DFT results

| Compound | Space group | Case | Theory | Remark | Result |
|---|---|---|---|---|---|
| CoSi | P213, no. 198 | N atoms dispersed at random in the lattice interstices, c = 12.0/100 per lattice site, FM starting guess, static ions, averaged over current directions, 1/ρ = 1/ρ_↑ + 1/ρ_↓ | LDA + Kubo-Greenwood on PBEsol geometries | not checked against measurements; spin mixing could raise it; unreliable and perhaps mostly an artifact, as the method gives even the perfect crystal a sizable resistivity; the host has few or slow carriers, so it may be off severalfold; not fully relaxed | ρ_res 337 μΩ cm; residual resistivity per unit defect concentration 28 μΩ cm per % of sites |
| Ni | Fm-3m, no. 225 | under [211] uniaxial tensile stress | DFT (PBEsol) | not checked against measurements; approximate; only a few wavevectors were tested | critical true stress σc (elastic instability occurs first) 20.6 GPa; engineering strain at which the crystal first becomes unstable in tension 9.8 % |
| RuSi | Pm-3m, no. 221 | vacancy-mediated migration of lithium, substitutional on the Si site, paired with V_Si | PBEsol on r²SCAN geometries | not checked against measurements; activation energies built on it missed their lab check | migration barrier in all three dimensions 2.25 eV; highest transition-state energy among the impurity hops, referenced to the ground-state impurity–vacancy complex 2.25 eV |
| reactant-side complex (gas-phase protolysis, MoO2Br2 + CH3CH2OH → MoO2(CH3CH2O)Br + HBr) | - | spin multiplicity 1 | ωB97X-D3(BJ) | - | distance between the Mo and Br atoms whose bond is broken in the reaction 2.45 Å; Mo-Br MBO (bond broken on reaction) 0.92; distance between the H and O atoms whose bond is broken in the reaction 0.97 Å; H-O MBO (bond broken on reaction) 0.94; Mo–O distance (bond formed in the reaction) 2.37 Å; Mayer bond index of the Mo-O bond that the reaction creates 0.24 |